Calculated properties

compound	symmetry	case	method	remark	result
YScO2Se	P21/m	Mg on Y's site, in the growth that favours it most	r²SCAN with HSE06 band edges	further charges may be stable	formation energy in the 0 charge state with the Fermi level at the valence band maximum 1.42 eV; formation energy in the -1 charge state with the Fermi level at the valence band maximum 1.94 eV
hexagonal Ta6O19Te2	P63/m, No. 176	Te self-interstitial (Te_{i}), growth conditions most conducive to defect formation	r²SCAN+rVV10 with HSE06 band edges	further charges may be stable	formation energy in the -2 charge state with the Fermi level at the valence band maximum 8.54 eV
SrCuAs	P63/mmc	As vacancy, in the growth that favours it most	r²SCAN with HSE06 band edges	further charges may be stable	formation energy in the +2 charge state with the Fermi level at the valence band maximum 2.99 eV; formation energy in the +1 charge state with the Fermi level at the valence band maximum 2.22 eV; formation energy in the 0 charge state with the Fermi level at the valence band maximum 2.73 eV
orthorhombic GaZnON	Pca21, No. 29	H interstitial (H_{i}), growth conditions most conducive to defect formation	r²SCAN with HSE06 band edges	-	formation energy in the +1 charge state with the Fermi level at the valence band maximum -0.26 eV; formation energy in the 0 charge state with the Fermi level at the valence band maximum 2.39 eV; formation energy in the -1 charge state with the Fermi level at the valence band maximum 5.17 eV
ZrO2	P42/nmc	Y on Zr's site, in the growth that favours it most	r²SCAN with HSE06 band edges	-	formation energy in the +1 charge state with the Fermi level at the valence band maximum 0.69 eV; formation energy in the -1 charge state with the Fermi level at the valence band maximum 2.94 eV
orthorhombic ordered Cd0.5Zn0.5Se	Pmn21, No. 31	Se self-interstitial (Se_{i}), growth conditions most conducive to defect formation	r²SCAN+rVV10 with HSE06 band edges	-	formation energy in the +2 charge state with the Fermi level at the valence band maximum 1.39 eV; formation energy in the +1 charge state with the Fermi level at the valence band maximum 1.14 eV; formation energy in the 0 charge state with the Fermi level at the valence band maximum 1.39 eV; formation energy in the -1 charge state with the Fermi level at the valence band maximum 4.10 eV; formation energy in the -2 charge state with the Fermi level at the valence band maximum 5.75 eV
half-Heusler PdScSb	F-43m, No. 216	Sn atom occupying a Sb lattice site (Sn_{Sb}), growth conditions most conducive to defect formation	r²SCAN with HSE06 band edges	Its formation energy is below zero at every Fermi level, so either the crystal takes up this defect in bulk, or a competing phase that would limit it isn't listed	formation energy in the 0 charge state with the Fermi level at the valence band maximum -0.34 eV; formation energy in the -1 charge state with the Fermi level at the valence band maximum -0.33 eV
tetragonal Al2CuAgSe4	I-42m, No. 121	Cu-on-Al antisite defect (Cu_{Al}), growth conditions most conducive to defect formation	r²SCAN with HSE06 band edges	further charges may be stable	formation energy in the 0 charge state with the Fermi level at the valence band maximum 0.80 eV; formation energy in the -2 charge state with the Fermi level at the valence band maximum 2.24 eV
trigonal ZnMgSeS	P3m1, No. 156	Al atom occupying a Zn lattice site (Al_{Zn}), growth conditions most conducive to defect formation	r²SCAN with HSE06 band edges	-	formation energy in the +1 charge state with the Fermi level at the valence band maximum -2.08 eV; formation energy in the 0 charge state with the Fermi level at the valence band maximum 0.73 eV
rhombohedral lanthanum oxyfluoride	-	Cl atom occupying an O lattice site (Cl_{O}), growth conditions most conducive to defect formation	r²SCAN with HSE06 band edges	-	formation energy in the +1 charge state with the Fermi level at the valence band maximum -2.53 eV
orthorhombic ordered Hg0.75Cd0.25S	Pmn21, No. 31	S vacancy (V_{S}), under growth conditions most conducive to the defect, on the 2a site at (0, 0.83, 0.13)	r²SCAN+rVV10 with HSE06 band edges	further charges may be stable	formation energy in the +2 charge state with the Fermi level at the valence band maximum -0.24 eV; formation energy in the 0 charge state with the Fermi level at the valence band maximum 0.97 eV
hexagonal Ba3BO3P	P63/mmc, No. 194	O vacancy (V_{O}), growth conditions most conducive to defect formation	r²SCAN with HSE06 band edges	further charges may be stable	formation energy in the +2 charge state with the Fermi level at the valence band maximum 0.20 eV; formation energy in the +1 charge state with the Fermi level at the valence band maximum 0.32 eV; formation energy in the 0 charge state with the Fermi level at the valence band maximum 1.17 eV
monoclinic Ag3P11	Cm, No. 8	P vacancy (V_{P}), Wyckoff position 4b at (0.33, 0.28, 0.27), most favourable chemical potential limit for the defect	r²SCAN with HSE06 band edges	further charges may be stable	formation energy in the +1 charge state with the Fermi level at the valence band maximum 0.71 eV; formation energy in the 0 charge state with the Fermi level at the valence band maximum 1.71 eV; formation energy in the -1 charge state with the Fermi level at the valence band maximum 2.43 eV
tetragonal In2CuAgS4	I-42m, No. 121	N atom occupying a S lattice site (N_{S}), growth conditions most conducive to defect formation	r²SCAN with HSE06 band edges	further charges may be stable	formation energy in the 0 charge state with the Fermi level at the valence band maximum 3.33 eV; formation energy in the -1 charge state with the Fermi level at the valence band maximum 3.84 eV
tetradymite-type Sb2Te2Se	-	vanadium atom occupying a Sb lattice site, growth conditions most conducive to defect formation	r²SCAN+rVV10 with HSE06 band edges	-	formation energy in the +2 charge state with the Fermi level at the valence band maximum 1.28 eV; formation energy in the +1 charge state with the Fermi level at the valence band maximum 0.83 eV; formation energy in the 0 charge state with the Fermi level at the valence band maximum 0.64 eV; formation energy in the -1 charge state with the Fermi level at the valence band maximum 0.71 eV
α-cuprous aluminum tetrachloride	-	Al-on-Cu antisite defect (Al_{Cu}), growth conditions most conducive to defect formation	r²SCAN with HSE06 band edges	further charges may be stable	formation energy in the +2 charge state with the Fermi level at the valence band maximum 1.10 eV; formation energy in the +1 charge state with the Fermi level at the valence band maximum 2.79 eV; formation energy in the 0 charge state with the Fermi level at the valence band maximum 4.51 eV
rhombohedral InBi3O6	R-3, No. 148	F atom occupying an O lattice site (F_{O}), 18f site at (0.06, 0.2, 0.39), most favorable growth conditions for the defect	r²SCAN with HSE06 band edges	-	formation energy in the +1 charge state with the Fermi level at the valence band maximum -1.65 eV; formation energy in the -1 charge state with the Fermi level at the valence band maximum 3.62 eV
4H-silicon carbide	-	C self-interstitial (C_{i}), growth conditions most conducive to defect formation	r²SCAN with HSE06 band edges	-	formation energy in the +2 charge state with the Fermi level at the valence band maximum 3.73 eV; formation energy in the +1 charge state with the Fermi level at the valence band maximum 4.83 eV; formation energy in the 0 charge state with the Fermi level at the valence band maximum 6.43 eV; formation energy in the -1 charge state with the Fermi level at the valence band maximum 9.19 eV; formation energy in the -2 charge state with the Fermi level at the valence band maximum 12.03 eV
InAsS3	Cmc21	Ni on As's site, in the growth that favours it most	r²SCAN+rVV10 with HSE06 band edges	-	formation energy in the +1 charge state with the Fermi level at the valence band maximum 0.82 eV; formation energy in the 0 charge state with the Fermi level at the valence band maximum 0.82 eV; formation energy in the -1 charge state with the Fermi level at the valence band maximum 1.08 eV; formation energy in the -2 charge state with the Fermi level at the valence band maximum 2.49 eV; formation energy in the -3 charge state with the Fermi level at the valence band maximum 3.21 eV
orthorhombic germanium disulfide	-	H interstitial (H_{i}), growth conditions most conducive to defect formation	r²SCAN+rVV10 with HSE06 band edges	-	formation energy in the +1 charge state with the Fermi level at the valence band maximum -0.55 eV; formation energy in the 0 charge state with the Fermi level at the valence band maximum 1.93 eV; formation energy in the -1 charge state with the Fermi level at the valence band maximum 3.79 eV
rhombohedral CuSbS3	R-3, No. 148	Sb self-interstitial (Sb_{i}), growth conditions most conducive to defect formation	r²SCAN+rVV10 with HSE06 band edges	further charges may be stable	formation energy in the +3 charge state with the Fermi level at the valence band maximum -0.51 eV; formation energy in the +2 charge state with the Fermi level at the valence band maximum -0.07 eV; formation energy in the +1 charge state with the Fermi level at the valence band maximum 0.52 eV; formation energy in the 0 charge state with the Fermi level at the valence band maximum 1.38 eV
dolomite-type MgSnB2O6	-	Li atom occupying a Mg lattice site (Li_{Mg}), growth conditions most conducive to defect formation	r²SCAN with HSE06 band edges	further charges may be stable	formation energy in the 0 charge state with the Fermi level at the valence band maximum 2.19 eV; formation energy in the -1 charge state with the Fermi level at the valence band maximum 3.66 eV
BaSc2Si3O10	P21/m	Sc on Ba's site, in the growth that favours it most	r²SCAN with HSE06 band edges	-	formation energy in the +1 charge state with the Fermi level at the valence band maximum -1.89 eV; formation energy in the 0 charge state with the Fermi level at the valence band maximum 2.71 eV; formation energy in the -1 charge state with the Fermi level at the valence band maximum 8.62 eV; formation energy in the -2 charge state with the Fermi level at the valence band maximum 14.33 eV; formation energy in the -3 charge state with the Fermi level at the valence band maximum 20.74 eV
triclinic InZn3CuS5	P1, No. 1	In-on-Zn antisite defect (In_{Zn}), under growth conditions most conducive to the defect, on the 1a site at (0.0, 0.2, 0.4)	r²SCAN with HSE06 band edges	-	formation energy in the +1 charge state with the Fermi level at the valence band maximum -1.02 eV; formation energy in the 0 charge state with the Fermi level at the valence band maximum 1.13 eV; formation energy in the -1 charge state with the Fermi level at the valence band maximum 3.52 eV